foordite SnNb2O6, temperature: 300
functional: hybrid DFT (HSE06)
lattice thermal conductivity along the most conductive direction at 300 K from the Boltzmann transport equation with HSE06: 2.51 W/mK
HSE06-BTE average κ_lat at 300 K with no isotope scattering: 1.86 W/mK
4ph share of the total scattering rate of heat-carrying phonons at 300 K (HSE06 phonon BTE): 20.9 %
thermal-conductivity-weighted median phonon mean free path at 300 K from HSE06 BTE calculations: 2.5 nm
300 K lattice thermal conductivity (LTC) along a from the Peierls–Boltzmann equation using HSE06: 1.62 W/mK
BTE-calculated LTC along the b axis at 300 K using HSE06: 1.61 W/mK

scheelite-type ZrGeO4
functional: DFT (r2SCAN)
calculated electronic band gap: 4.54 eV

Cu2ZnSiSe2S2 (C2)
functional: strained cells' levels (r²SCAN, without spin-orbit coupling)
CBM deformation potential E_def: 6.6 eV

Y4NiAg (F-43m)
functional: DFT (r2SCAN)
magnetic moment per atom: 0.00 μB per atom

Hf2GeC (P63/mmc), (10-10) surface
functional: DFT (r2SCAN)
surface energy γ: 1.81 J m⁻²

InAsTe3 (R3m)
functional: rev-vdW-DF2
magnetic moment per atom: 0.00 μB per atom

Zr5CuBi3 (P6_3/mcm), (0001) surface plane
functional: DFT (r2SCAN)
surface energy γ: 1.29 J m⁻²

irarsite (IrAsS) (P2_13)
functional: DFT (r2SCAN)
magnetic moment per atom: 0.00 μB per atom